{"formula": "PbCl2-type stannous chloride", "xc": "r2SCAN+rVV10", "one-dimensional r.m.s. amplitude of vibration of tin atoms at 298 K [Å]": 0.189, "one-dimensional r.m.s. amplitude of vibration of chlorine atoms at 298 K [Å]": 0.164}
{"formula": "CaPb₂UO₆", "sg": "P2₁/c, no. 14", "case": "p-type conduction", "xc": "r2SCAN + SOC", "S (600 K, doping 1e+18 cm⁻³) [μV/K]": 692, "S (600 K, doping 1e+19 cm⁻³) [μV/K]": 494, "S (600 K, doping 1e+20 cm⁻³) [μV/K]": 299, "S (600 K, doping 1e+21 cm⁻³) [μV/K]": 125}
{"formula": "MgMn₂(BO₃)₂", "sg": "R3̄, no. 148", "case": "T = 600 K", "xc": "r2SCAN+U", "phononic part of the thermal conductivity [W/(m K)]": 2.4, "kL (no isotope scattering) [W/(m K)]": 2.5, "κph with boundary scattering for 100 nm grains [W/(m K)]": 2.2, "lattice contribution to the thermal diffusivity [mm²/s]": 0.66, "constant-volume volumetric heat capacity ρc_v [MJ/(m³ K)]": 3.64, "heat-capacity-weighted anharmonic linewidth-to-frequency ratio in percent": 5.9}
{"formula": "half-Heusler ZrIrAs", "sg": "F4̄3m, no. 216", "xc": "r2SCAN meta-GGA", "gravimetric heat capacity at constant volume (298 K) [kJ/(kg K)]": 0.197}
{"formula": "sodium tellurite", "sg": "P2₁/c, no. 14", "xc": "r2SCAN meta-GGA", "ωLO,max [cm⁻¹]": 745}
{"formula": "Rb₃CeAc₂S₆", "sg": "C2/m, no. 12", "xc": "r2SCAN+rVV10", "maximum phonon wavenumber [cm⁻¹]": 269, "highest Γ-point LO phonon wavenumber [cm⁻¹]": 269, "centroid of the phonon DOS [cm⁻¹]": 140, "Debye temperature from the first moment of the phonon density of states [K]": 269, "largest gap in the vibrational density of states (VDOS) [cm⁻¹]": 34, "vibrational energy at 0 K [meV/atom]": 26.1}
{"formula": "CsK₂Ho(PO₄)₂", "sg": "P3̄m1, no. 164", "case": "conduction-band electrons", "xc": "HSE06 hybrid DFT", "peak thermoelectric power factor per relaxation time at room temperature for a thermopower magnitude of 100 μV/K or more [×10¹⁰ W/(m K² s)]": 2.8, "peak thermoelectric power factor per relaxation time at 600 K for a thermopower magnitude of 100 μV/K or more [×10¹⁰ W/(m K² s)]": 7.9, "peak thermoelectric power factor per relaxation time at 900 K for a thermopower magnitude of 100 μV/K or more [×10¹⁰ W/(m K² s)]": 19}
{"formula": "MgH₂P₂O₆·4H₂O", "sg": "P1̄, no. 2", "xc": "r2SCAN and r2SCAN+rVV10", "ωLO,max [cm⁻¹]": 3680}
{"formula": "Ca₃Ti₂O₇", "sg": "Imm2, no. 44", "xc": "r2SCAN meta-GGA", "ωLO,max [cm⁻¹]": 825}
{"formula": "ordered ZnTe₀.₅Se₀.₅", "sg": "R3m, no. 160", "case": "T = 600 K", "xc": "r2SCAN+rVV10", "median mean free path of heat-carrying phonons [nm]": 46, "v_median of heat-carrying phonons [km/s]": 2.1, "median τph (heat carriers) [ps]": 23}
{"formula": "Ba₂MnNbO₆", "sg": "I4/mmm, no. 139", "xc": "r2SCAN+U", "one-dimensional r.m.s. amplitude of vibration of barium atoms at 298 K [Å]": 0.075, "one-dimensional r.m.s. amplitude of vibration of manganese atoms at 298 K [Å]": 0.065, "one-dimensional r.m.s. amplitude of vibration of niobium atoms at 298 K [Å]": 0.056, "one-dimensional r.m.s. amplitude of vibration of oxygen atoms at 298 K [Å]": 0.082}
{"formula": "Cu3AuS2", "sg": "P1", "xc": "HSE06 + SOC", "ratio of electrical conductivity to relaxation time at 600 K without doping [×10¹⁸ per Ω m s]": 8.6e-05, "ratio of electrical conductivity to relaxation time at 900 K without doping [×10¹⁸ per Ω m s]": 0.0060}
{"formula": "Na2Pd3O4", "sg": "Immm", "case": "at 600 K", "xc": "r2SCAN meta-GGA", "a-axis lattice thermal conductivity of a single 100 nm grain [W/(m K)]": 11, "phonon thermal conductivity in the b direction inside one 100 nm grain [W/(m K)]": 7.3, "c-axis lattice thermal conductivity of a single 100 nm grain [W/(m K)]": 1.8}
{"formula": "SrPr₂Sc₂O₇", "sg": "I4/mmm, no. 139", "xc": "r2SCAN meta-GGA", "ΔEf [eV atom⁻¹]": -3.58}
{"formula": "BaGeTeO₆", "sg": "P3̄1c, no. 163", "xc": "r2SCAN meta-GGA", "maximum phonon wavenumber [cm⁻¹]": 734, "highest Γ-point LO phonon wavenumber [cm⁻¹]": 734, "centroid of the phonon DOS [cm⁻¹]": 385, "Debye temperature from the first moment of the phonon density of states [K]": 739, "largest gap in the vibrational density of states (VDOS) [cm⁻¹]": 46, "vibrational energy at 0 K [meV/atom]": 71.7}
{"formula": "Ni2HfGeO6", "sg": "R3", "xc": "r2SCAN+U", "average frequency weighted by the Ni partial VDOS [cm⁻¹]": 229, "average frequency weighted by the Hf partial VDOS [cm⁻¹]": 158, "average frequency weighted by the Ge partial VDOS [cm⁻¹]": 275, "average frequency weighted by the O partial VDOS [cm⁻¹]": 471}